DFT results

crystal & space group & system & method & remark & result \\
\hline
an extra Sc atom in amorphous Si3N4 & - & charge +2, Fermi level at mid-gap, mean over cells' lowest sites & HSE06 on r²SCAN geometries & not checked against measurements; a learned potential made the glass; the guest binds to a flaw of the glass in some cells; an electronic state is unsure; the glass settled further in some cells & E$_{sol}$ vs. isolated Sc atom -4.81 eV \\
an extra Cu atom in amorphous GeSe & - & charge -1, Fermi level at mid-gap, mean over cells' lowest sites & PBEsol on r²SCAN geometries & not checked against measurements; a learned potential made the glass & solution energy relative to bulk Cu 0.02 eV; E$_{sol}$ vs. isolated Cu atom -4.05 eV \\
CuAl2 & I4/mcm & Fe on Al's site & r²SCAN & not checked against measurements & Fe impurity formation energy, referenced to bulk Fe and bulk Al 0.77 eV \\
a-SiO_x with x = 1.5 (simulation cell: Si$_{44}$O$_{66}$) & - & one H2O molecule, most stable location in one simulation box, center-to-nearest-atom distance in undisturbed glass: 2.78 Å, shortest contact: H···O 2.02 Å & rev-vdW-DF2 on r²SCAN+rVV10 geometries & not checked against measurements; the glass is a bond-switching model & ΔE$_{sol}$ (free gas → dissolved state, negative if exothermic) -0.53 eV \\
Nb & No. 229 & O in an interstitial position ($\mathrm{O_{i}}$), most favorable position, O 6-fold coordinated by Nb, with respect to O in gaseous O$_{2}$ & r²SCAN+rVV10 on rescaled r²SCAN geometries & the same calculation in r2SCAN missed its lab check on heats of solution & energy of solution ΔE$_{sol}$ (ZPE not included) -4.45 eV; ΔE$_{sol}$ (with r2SCAN ZPE correction) -4.42 eV \\
extra Cu atom in organosilicate glass (SiCOH) with one methyl group to each Si & - & total charge +2, E$_{F}$ halfway between the band edges, sample mean over cells with the metal at each cell's lowest-energy site & r²SCAN & not checked against measurements; the glass is a bond-switching model & solution energy relative to bulk Cu 5.75 eV; E$_{sol}$ vs. isolated Cu atom 1.86 eV \\
Ta$_{4}$N$_{5}$ & No. 87 & Al in an interstitial position ($\mathrm{Al_{i}}$) & PBEsol on r²SCAN geometries & not checked against measurements & solution energy of Al relative to bulk Al 0.24 eV \\
TiAl$_{3}$ & No. 139 & Si substituting for Ti ($\mathrm{Si_{Ti}}$), element-rich limits at μ$_{i}$ = μ$_{i}$(pure element) or where a vacancy formation energy reaches zero, other compounds neglected & optB86b-vdW on r²SCAN geometries & not checked against measurements & E$_{sol}$(Si), Ti-rich, μ_Si = E$_{bulk}$(Si) 2.81 eV; E$_{sol}$(Si), Al-rich, μ_Si = E$_{bulk}$(Si) 1.21 eV \\
an extra Ti atom in amorphous NbN & - & relaxed from the largest voids, mean over sites & PBEsol on r²SCAN geometries & not checked against measurements; a learned potential made the glass; the glass settled further at some sites & solution energy relative to bulk Ti -1.73 eV \\
Rh & No. 225 & Ar–vacancy complex, Ar coordinated by 12 Rh, vacancy formation energy included, referenced to Ar gas & RPBE on rescaled r²SCAN geometries & not checked against measurements & energy of solution ΔE$_{sol}$ (ZPE not included) 7.25 eV; ΔE$_{sol}$ (with r2SCAN ZPE correction) 7.28 eV \\
Ta$_{2}$C & No. 164 & W substituting for Ta ($\mathrm{W_{Ta}}$) & r²SCAN & not checked against measurements & W impurity formation energy, referenced to bulk W and bulk Ta 1.00 eV \\
a-SiO$_{2}$ after densification & - & one NO molecule, most stable location in one simulation box, center-to-nearest-atom distance in undisturbed glass: 2.96 Å, shortest contact: N···O 2.88 Å & rev-vdW-DF2 on r²SCAN+rVV10 geometries & not checked against measurements; the glass is a bond-switching model; the search can miss sites where the gas takes an electron or reacts & ΔE$_{sol}$ (free gas → dissolved state, negative if exothermic) -0.28 eV \\
sodium interstitial in amorphous hydrogenated silicon, 10 at.% hydrogen & - & total charge +1, E$_{F}$ halfway between the band edges, sample mean over cells with the metal at each cell's lowest-energy site & r²SCAN & not checked against measurements; a learned potential made the glass; the glass settled further in some cells & solution energy relative to bulk Na -1.04 eV; E$_{sol}$ vs. isolated Na atom -2.12 eV \\
organosilicate glass (SiCOH) with CH3/Si = 2/3 (Si$_{27}$C$_{18}$O$_{45}$H$_{54}$ model) & - & one Xe atom, most stable location in one simulation box, center-to-nearest-atom distance in undisturbed glass: 2.69 Å, shortest contact: Xe···H 2.98 Å & rev-vdW-DF2 on r²SCAN+rVV10 geometries & not checked against measurements; the glass is a bond-switching model & ΔE$_{sol}$ (free gas → dissolved state, negative if exothermic) -0.17 eV \\
TiAl & No. 123 & V_Ti–P complex, P coordinated by 7 Ti and 5 Al, one Al displaced from its site onto the Ti sublattice, vacancy formation energy included, P referenced to P2 gas and removed Ti to elemental Ti & r²SCAN+rVV10 on rescaled r²SCAN geometries & not checked against measurements; run without spin, though r2SCAN would give the crystal moments & energy of solution ΔE$_{sol}$ (ZPE not included) -1.54 eV; ΔE$_{sol}$ (with r2SCAN ZPE correction) -1.52 eV \\
W$_{2}$C & No. 162 & Co substituting for C ($\mathrm{Co_{C}}$), lowest-energy inequivalent site, rich limits bounded by the elemental phases or spontaneous vacancy formation, competing compounds not considered & optB86b-vdW on r²SCAN geometries & not checked against measurements & E$_{sol}$(Co), W-rich, μ_Co = E$_{bulk}$(Co) 3.15 eV; E$_{sol}$(Co), C-rich, μ_Co = E$_{bulk}$(Co) 3.31 eV \\
MoSi$_{2}$ & No. 139 & Li in an interstitial position ($\mathrm{Li_{i}}$) & PBEsol on r²SCAN geometries & not checked against measurements; may not be converged with the cell's size & solution energy of Li relative to bulk Li 3.32 eV \\
CoSi & P213 & interstitial O, most stable site, O next to 2 Si and 2 Co, O taken from O2 gas & PBEsol on rescaled r²SCAN geometries & not checked against measurements & energy of solution ΔE$_{sol}$ (ZPE not included) 1.17 eV; ΔE$_{sol}$ (with r2SCAN ZPE correction) 1.24 eV \\
a-Si$_{4}$O$_{5}$N$_{2}$ & - & one Ne atom, most stable location in one simulation box, center-to-nearest-atom distance in undisturbed glass: 2.74 Å, shortest contact: Ne···O 2.77 Å & r²SCAN on r²SCAN+rVV10 geometries & not checked against measurements; a learned potential made the glass & ΔE$_{sol}$ (free gas → dissolved state, negative if exothermic) -0.04 eV \\
amorphous SiOCN with 11 at.% H (Si$_{40}$O$_{40}$N$_{18}$C$_{10}$H$_{14}$ model) & - & one Xe atom, most stable location in one simulation box, center-to-nearest-atom distance in undisturbed glass: 3.18 Å, shortest contact: Xe···H 3.20 Å & r²SCAN on r²SCAN+rVV10 geometries & not checked against measurements; the glass is a bond-switching model & ΔE$_{sol}$ (free gas → dissolved state, negative if exothermic) -0.11 eV \\
amorphous SiCN:H dielectric whose H atomic fraction is 21% (represented by Si$_{46}$N$_{32}$C$_{26}$H$_{28}$) & - & one CO2 molecule, most stable location in one simulation box, center-to-nearest-atom distance in undisturbed glass: 2.24 Å, shortest contact: O···H 2.27 Å & PBE0-D3(BJ) on r²SCAN+rVV10 geometries & not checked against measurements; the glass is a bond-switching model; bonds of the glass change; for the intact gas, which may also react with the glass; counted from a lower form of the glass & ΔE$_{sol}$ (free gas → dissolved state, negative if exothermic) -0.41 eV \\
SiO$_{2}$ glass with six Si atoms per OH group (represented by Si$_{36}$O$_{75}$H$_{6}$) & - & one Kr atom, most stable location in one simulation box, center-to-nearest-atom distance in undisturbed glass: 3 Å, shortest contact: Kr···O 3.15 Å & rev-vdW-DF2 on r²SCAN+rVV10 geometries & not checked against measurements; the glass is a bond-switching model & ΔE$_{sol}$ (free gas → dissolved state, negative if exothermic) -0.16 eV \\
Pd2Si & P-62m & interstitial F, most stable site, F next to 1 Si, F taken from HF with release of H2 & r²SCAN+rVV10 on rescaled r²SCAN geometries & not checked against measurements & energy of solution ΔE$_{sol}$ (ZPE not included) 1.54 eV; ΔE$_{sol}$ (with r2SCAN ZPE correction) 1.48 eV \\
an extra Mg atom in phosphosilicate glass with one P to eight Si & - & charge +2, Fermi level at mid-gap, mean over cells' lowest sites & PBEsol on r²SCAN geometries & not checked against measurements; the glass is a bond-switching model & solution energy relative to bulk Mg -0.49 eV; E$_{sol}$ vs. isolated Mg atom -2.20 eV \\